Simulation summary

We ran HSE06 on r²SCAN geometries on an O atom (bonded to 2 Ga and 1 Zn at 1.85 to 1.98 Å) in amorphous ternary oxide containing gallium and zinc in a mole ratio of 1 to 1 (defect-free, melt-quenched sample 7) (remark: such values missed their lab check; a learned potential made the glass) and found that its ¹⁷O quadrupole coupling constant (C_Q) is 5.90 MHz.

When an O atom (bonded to 3 Ga; 3.37 Å from the defect) at an O vacancy (charge +2; the missing O was bonded to 1 In and 2 Ga; nearest metals In at 2.4 Å, Ga at 2.9 Å, In at 3.3 Å, Ga at 3.4 Å and Ga at 3.5 Å) in amorphous ternary oxide containing indium and gallium in a mole ratio of 1 to 1 is calculated with DFT (r2SCAN) (remark: such values missed their lab check; a learned potential made the glass; includes a lasting rearrangement of the glass), the ¹⁷O quadrupole coupling constant (C_Q) is 5.31 MHz and the electric-field-gradient (EFG) asymmetry η is 0.44.

We ran DFT (r2SCAN) on an O atom (bonded to 2 Ga and 1 Zn; 3.68 Å from the defect) at interstitial H (charge +1; as a hydroxyl; nearest metals Zn at 2.4 Å, Zn at 2.4 Å, Zn at 2.5 Å, In at 2.8 Å and Ga at 2.8 Å) in a-InGaZnO (In:Ga:Zn = 1:3:6) (remark: such values missed their lab check; a learned potential made the glass; includes a lasting rearrangement of the glass) and found that its ¹⁷O quadrupole coupling constant (C_Q) is 4.45 MHz and its electric-field-gradient (EFG) asymmetry η is 0.61.

We ran LAK on r²SCAN geometries on an O atom (bonded to 2 In and 2 Ga; 3.20 Å from the defect) at an O vacancy holding two H (charge 0; as two H on metals; the missing O was bonded to 2 In and 2 Ga; nearest metals In at 1.9 Å, Ga at 2.1 Å, In at 2.1 Å, Ga at 2.9 Å and Ga at 3.4 Å) in amorphous ternary oxide containing indium and gallium in a mole ratio of 2 to 1 (remark: such values missed their lab check; a learned potential made the glass; includes a lasting rearrangement of the glass) and found that its ¹⁷O quadrupole coupling constant (C_Q) is -2.79 MHz.

When an O atom (bonded to 2 In and 1 Ga at 1.85 to 2.13 Å) in a-InGaZnO (In:Ga:Zn = 4:1:1) (defect-free, melt-quenched sample 7) is calculated with DFT (r2SCAN) (remark: such values missed their lab check; a learned potential made the glass), the ¹⁷O quadrupole coupling constant (C_Q) is 5.10 MHz and the electric-field-gradient (EFG) asymmetry η is 0.29.

When an O atom (bonded to 1 In and 3 Zn; 3.15 Å from the defect) at an O vacancy holding one H (charge -1; as H on metal; the missing O was bonded to 2 In and 2 Zn; nearest metals Zn at 1.8 Å, Zn at 1.9 Å, In at 2.4 Å, In at 3.1 Å and Zn at 3.5 Å) in a-InGaZnO (In:Ga:Zn = 2:1:3) is calculated with HSE06 on r²SCAN geometries (remark: such values missed their lab check; a learned potential made the glass; the structure isn't a minimum in HSE06; it may ionize in a larger cell; metals trap two of the electrons, and in HSE06 such forms are almost never as stable as charge +1), the ¹⁷O quadrupole coupling constant (C_Q) is -2.21 MHz.

We ran DFT (r2SCAN) on an O atom (bonded to 3 Ga; 2.77 Å from the defect) (the higher in coupling of 2 such) at an O vacancy holding one H (charge +1; as H on metal; the missing O was bonded to 2 Ga and 1 Zn; nearest metals Ga at 2.0 Å, Ga at 2.0 Å, Zn at 2.6 Å, Ga at 3.1 Å and Ga at 3.3 Å) in amorphous ternary oxide containing gallium and zinc in a mole ratio of 5 to 1 (remark: such values missed their lab check; a learned potential made the glass) and found that its ¹⁷O quadrupole coupling constant (C_Q) is 6.17 MHz and its electric-field-gradient (EFG) asymmetry η is 0.13.

We ran DFT (r2SCAN) on an O atom (bonded to 1 In and 2 Ga; to 2 Ga without the defect; 2.67 Å from the defect) at interstitial H (charge -1; as H on metal; nearest metals In at 1.7 Å, Ga at 2.3 Å, Ga at 2.7 Å, Ga at 2.9 Å and Ga at 3.0 Å) in amorphous ternary oxide containing indium and gallium in a mole ratio of 1 to 5 (remark: such values missed their lab check; a learned potential made the glass; usually not the lowest form at this charge; includes a lasting rearrangement of the glass) and found that its ¹⁷O quadrupole coupling constant (C_Q) is 5.28 MHz and its electric-field-gradient (EFG) asymmetry η is 0.26.

When an O atom (bonded to 3 In; 3.10 Å from the defect) at an O vacancy (charge 0; the missing O was bonded to 3 Ga; nearest metals Ga at 1.4 Å, Ga at 1.6 Å, Ga at 2.3 Å, In at 3.2 Å and In at 3.7 Å) in amorphous ternary oxide containing indium and gallium in a mole ratio of 1 to 2 is calculated with LAK on r²SCAN geometries (remark: such values missed their lab check; a learned potential made the glass; includes a lasting rearrangement of the glass), the ¹⁷O quadrupole coupling constant (C_Q) is 5.16 MHz.

We ran DFT (r2SCAN) on an O atom (neighbours Ga at 1.80 Å (which has 4 O), Ga at 1.83 Å (4 O), Zn at 2.22 Å (5 O); 3.14 Å from the defect) at an O vacancy holding one H (charge +1; as H on metal; the missing O was bonded to 3 Ga; nearest metals Ga at 1.8 Å, Ga at 1.9 Å, Ga at 2.8 Å, Ga at 3.5 Å and Ga at 3.7 Å) in amorphous ternary oxide containing gallium and zinc in a mole ratio of 2 to 1 (remark: such values missed their lab check; a learned potential made the glass; includes a lasting rearrangement of the glass; the sign means little, as η is near 1) and found that its ¹⁷O quadrupole coupling constant (C_Q) is -5.29 MHz and its electric-field-gradient (EFG) asymmetry η is 0.89.

When an O atom (bonded to 1 In and 3 Zn; 2.85 Å from the defect) at interstitial H (charge -1; as H on metal; nearest metals Zn at 1.7 Å, Zn at 1.7 Å, Zn at 1.7 Å, Zn at 3.3 Å and Zn at 3.4 Å) in amorphous In-Zn oxide (In:Zn = 1:5) is calculated with HSE06 on r²SCAN geometries (remark: such values missed their lab check; a learned potential made the glass; usually not the lowest form at this charge), the ¹⁷O quadrupole coupling constant (C_Q) is -1.26 MHz.

We ran HSE06 on r²SCAN geometries on an O atom (bonded to 1 In and 2 Ga; 3.31 Å from the defect) at interstitial H (charge +1; as a hydroxyl; nearest metals Ga at 2.5 Å, In at 2.6 Å, Zn at 2.7 Å, In at 2.8 Å and Ga at 2.8 Å) in a-InGaZnO (In:Ga:Zn = 2:3:1) (remark: such values missed their lab check; a learned potential made the glass; the sign means little, as η is near 1) and found that its ¹⁷O quadrupole coupling constant (C_Q) is -5.53 MHz.

We ran HSE06 on r²SCAN geometries on an O atom (bonded to 2 In, 1 Ga and 2 Zn; 3.61 Å from the defect) at interstitial H (charge +1; as a hydroxyl; nearest metals In at 2.4 Å, Zn at 2.5 Å, Zn at 2.6 Å, In at 2.6 Å and In at 2.6 Å) in amorphous In-Ga-Zn oxide (In:Ga:Zn = 3:1:1) (remark: such values missed their lab check; a learned potential made the glass) and found that its ¹⁷O quadrupole coupling constant (C_Q) is -1.78 MHz.

We ran HSE06 on r²SCAN geometries on an O atom (bonded to 2 Ga and 1 Zn; 2.80 Å from the defect) at an O vacancy holding two H (charge +2; as one H on metal and a hydroxyl; the missing O was bonded to 2 In, 1 Ga and 1 Zn; nearest metals Zn at 2.0 Å, In at 2.2 Å, In at 2.3 Å, Ga at 2.5 Å and In at 3.4 Å) in a-InGaZnO (In:Ga:Zn = 1:2:1) (remark: such values missed their lab check; a learned potential made the glass) and found that its ¹⁷O quadrupole coupling constant (C_Q) is 6.61 MHz.

We ran LAK on r²SCAN geometries on an O atom (bonded to 3 Ga; 2.84 Å from the defect) at interstitial H (charge -1; as a hydroxyl; nearest metals Ga at 2.4 Å, Ga at 2.5 Å, Ga at 2.7 Å, Ga at 2.9 Å and Ga at 3.2 Å) in amorphous Ga2O3 (a-Ga2O3) (remark: such values missed their lab check; a learned potential made the glass; metals trap two of the electrons; includes a lasting rearrangement of the glass) and found that its ¹⁷O quadrupole coupling constant (C_Q) is 6.30 MHz.

When an O atom (bonded to 1 In, 2 Ga and 1 Zn; to 1 In and 2 Ga without the defect; 3.40 Å from the defect) at an O vacancy holding one H (charge -1; as H on metal; the missing O was bonded to 1 In, 1 Ga and 2 Zn; nearest metals In at 1.7 Å, Zn at 2.1 Å, Zn at 2.2 Å, Ga at 2.6 Å and Ga at 3.5 Å) in a-InGaZnO (In:Ga:Zn = 1:1:2) is calculated with DFT (r2SCAN) (remark: such values missed their lab check; a learned potential made the glass; metals trap two of the electrons, and in HSE06 such forms are almost never as stable as charge +1), the ¹⁷O quadrupole coupling constant (C_Q) is 2.97 MHz and the electric-field-gradient (EFG) asymmetry η is 0.60.